When trigonal GeSi2 in P-3m1, #164 ((0001) plane strained biaxially by +3.6%) is calculated with Tersoff (force field), the energy relative to the unstrained cell is 32.55 meV/atom and the mean in-plane stress, positive in tension is 6.579 GPa. We ran MACE-MPA-0 (machine-learned potential) on tetragonal Ti2PdZn in P4/mmm, #123 ((001) plane strained biaxially by -1%) and found that its energy relative to the unstrained cell is 1.050 meV/atom and its mean in-plane stress, positive in tension is -1.055 GPa. When cubic CoAl in P213, #198 (applied [110]–[001] shear of +2.4%) is calculated with PET-OMAD-S (machine-learned potential), the energy relative to the unstrained cell is 1.431 meV/atom and the shear stress is 1.661 GPa. When trigonal ordered InP0.5Sb0.5 in P3m1, #156 (ε_[0001] = +0.5%, uniaxial) is calculated with DFT-LDA, the energy relative to the unstrained cell is 0.221 meV/atom and the uniaxial stress, positive in tension is 0.485 GPa. We ran CHGNet 0.3.0 (machine-learned potential) on tetragonal Cu2ZnSnS4 in I-42m, #121 ((001) plane strained biaxially by +1.6%, remaining dimensions unchanged) and found that its energy relative to the unstrained cell is 3.932 meV/atom and its mean in-plane stress, positive in tension is 1.876 GPa. When tetragonal SrHfSb2Te2 in P4mm, #99 ((100) plane strained biaxially by -1.5%) is calculated with DFT (PBEsol) (remark: doubtful), the energy relative to the unstrained cell is 2.685 meV/atom. When orthorhombic ordered Si0.5Ge0.5 in Imm2, #44 ((001) plane strained biaxially by +2%) is calculated with GFN1-xTB (tight binding), the energy relative to the unstrained cell is 8.431 meV/atom and the mean in-plane stress, positive in tension is 2.828 GPa. We ran DFT (PBEsol) on tetragonal rutile SnO2 (ε_[001] = +0.8%, uniaxial) and found that its energy relative to the unstrained cell is 0.695 meV/atom and its uniaxial stress, positive in tension is 2.376 GPa. When tetragonal WGe2 in I4/mmm, #139 (ε_[001] = -0.75%, uniaxial) is calculated with MACE-MPA-0 (machine-learned potential), the energy relative to the unstrained cell is 0.861 meV/atom and the uniaxial stress, positive in tension is -2.400 GPa. When Hf2TiNb3N6 in P3m1 (+3% uniaxial strain along [11-20]) is calculated with PET-OMAD-S (machine-learned potential), the energy relative to the unstrained cell is 8.777 meV/atom and the uniaxial stress, positive in tension is 8.473 GPa. When monoclinic ordered Hf0.25Ti0.75O2 in Cm, #8 ((001) plane strained biaxially by +3.6%, remaining dimensions unchanged) is calculated with DFT (PBEsol) (remark: doubtful), the energy relative to the unstrained cell is 37.01 meV/atom. We ran SCC-DFTB (tight binding) on cubic Si in Ia-3, #206 ((001) plane strained biaxially by -1%) and found that its energy relative to the unstrained cell is 2.567 meV/atom and its mean in-plane stress, positive in tension is -2.260 GPa. When Cd3HgSTe3 in Pm (-0.5% biaxial strain in the (100) plane) is calculated with DFT (PBEsol), the energy relative to the unstrained cell is 0.472 meV/atom and the mean in-plane stress, positive in tension is -0.393 GPa. When In4Al2B2Sb3As5 in Amm2 (+2.25% shear strain between [100] and [010]) is calculated with r2SCAN meta-GGA, the energy relative to the unstrained cell is 0.947 meV/atom and the shear stress is 0.534 GPa. When tetragonal HfTi2Si2 in I4/mmm, #139 ((110) plane strained biaxially by +2.4%, remaining dimensions unchanged) is calculated with PET-OMat-S (machine-learned potential), the energy relative to the unstrained cell is 18.92 meV/atom and the mean in-plane stress, positive in tension is 7.129 GPa. When hexagonal Ru9Rh in P-6m2, #187 ((0001) plane strained biaxially by -1%) is calculated with GFN1-xTB (tight binding), the energy relative to the unstrained cell is 4.358 meV/atom and the mean in-plane stress, positive in tension is -4.999 GPa.